## ordered W0.5Mo0.5S2, sheet, -1.5% in-plane biaxial strain
LDA+SOC results
conduction band minimum below the vacuum level: 4.26 eV

## ordered W0.5Mo0.5Te2, sheet
PBEsol results
conduction band minimum below the vacuum level: 3.67 eV

## WS2, sheet
revPBE results
conduction band minimum below the vacuum level: 3.88 eV

## SnS2, sheet, +1% in-plane biaxial strain
TPSS results
conduction band minimum below the vacuum level: 5.24 eV

## WMo3O12, sheet, +1% biaxial strain in its plane
LDA results
remark: doubtful
conduction band minimum below the vacuum level: 7.28 eV

## NiSnO2Cl2, sheet, uniaxial ε = -0.75% along the shortest lattice translation
rSCAN results
remark: doubtful
conduction band minimum below the vacuum level: 4.08 eV

## ZrPtS4, sheet, uniaxial ε = -0.8% along the shortest lattice translation
revPBE results
conduction band minimum below the vacuum level: 5.14 eV

## GdLaBr6, sheet
HSE06 results
conduction band minimum below the vacuum level: 3.05 eV

## ordered SnS1.5Se0.5, sheet, +2% in-plane biaxial strain
PBE results
remark: doubtful
conduction band minimum below the vacuum level: 5.03 eV

## Mg2SnSe6S, sheet
HSE06@PBE results
remark: doubtful
conduction band minimum below the vacuum level: 4.29 eV

## ordered Ge0.5Sn0.5Se2, sheet, +2.4% in-plane biaxial strain
HSE06 results
conduction band minimum below the vacuum level: 5.40 eV

## SnCdSSe, sheet
LAK results
remark: doubtful
conduction band minimum below the vacuum level: 3.40 eV

## TlBr, sheet, +3.2% in-plane biaxial strain
r2SCAN results
conduction band minimum below the vacuum level: 2.43 eV

## SnSe2, sheet, +2.4% in-plane uniaxial strain perpendicular to the shortest lattice vector
HSE06@PBE results
conduction band minimum below the vacuum level: 5.22 eV

## SnO, sheet, +6% in-plane biaxial strain
PBEsol results
conduction band minimum below the vacuum level: 2.95 eV

## ordered In0.5Ga0.5Se, sheet
PBEsol+D3(BJ) results
remark: doubtful
conduction band minimum below the vacuum level: 3.92 eV

## ordered MoSe0.5S1.5, sheet, +1.6% in-plane biaxial strain
PBE results
conduction band minimum below the vacuum level: 4.37 eV

## HfSnS4, sheet
PBE results
conduction band minimum below the vacuum level: 6.24 eV

## MoS2, sheet
PBE results
conduction band minimum below the vacuum level: 4.28 eV

## GeS, sheet, +1% in-plane biaxial strain
PBEsol results
conduction band minimum below the vacuum level: 3.32 eV

## Sb2Te3, sheet, +0.5% in-plane biaxial strain
PBE+D3(BJ) results
conduction band minimum below the vacuum level: 4.23 eV

## CaH4MgO4, sheet
optB88-vdW results
conduction band minimum below the vacuum level: 1.02 eV

## Sb2STe2, sheet
PW91 results
conduction band minimum below the vacuum level: 4.42 eV

## ordered In0.5Ga0.5S, sheet
optB88-vdW results
remark: doubtful
conduction band minimum below the vacuum level: 4.72 eV